Computed values

r2SCAN run on Fe3ZnSb8 in P2/m, (001) surface finished: workfunction = 4.6 eV
r²SCAN+rVV10 run on AlSbI6 in P21/m, No. 11, (0 0 1) facet finished: surface energy γ = 0.1 J/m^2